Computed values

PBE predicts that ZrHfSi2O8 [Amm2, #38] (at p = 1.5 GPa) has a computed smallest direct gap of 3.158 eV.
GW (G0W0@PBE) predicts that barium aluminum tantalate [Fm-3m, #225] (initial space group: Fm-3m) has a computed smallest direct gap of 5.271 eV.
HSE06 gives ScBN2 [P3m1, #156] a computed smallest direct gap of 3.184 eV.
HSE06 gives Sr2ZrTiO6 [P4/mmm] a computed smallest direct gap of 3.614 eV.
HSE06@PBE gives SnSiO4 [Pc] (+1.5% biaxial strain in the (001) plane) a computed smallest direct gap of 5.183 eV.
Measurements on Ga0.75Al0.25As (alloy, F-43m) find a band gap of 1.81 eV (film, 300 K, direct, reflectivity). GW (G0W0@PBE) gives ordered Ga0.75Al0.25As [P-4m2, #115] a computed smallest direct gap of 1.460 eV.
HSE06@PBE gives AlB5N6 [Amm2, #38] a computed smallest direct gap of 4.472 eV.
HSE06 predicts that CdZnS2 [P3m1] has a computed smallest direct gap of 2.526 eV.
HSE06@PBE gives Ge2InSbTe5 [Cm] (+4.5% biaxial strain in the (100) plane, other dimensions held) a computed smallest direct gap of 0.624 eV.
HSE06@PBE gives HfSi5N8 [I-4] a computed smallest direct gap of 4.872 eV.
PBE0@PBE predicts that SnGe2SiO8 [Pmmm, #47] has a computed smallest direct gap of 3.901 eV.
HSE06@PBE gives a 2D sheet of Sn2CO2 a computed smallest direct gap of 2.126 eV.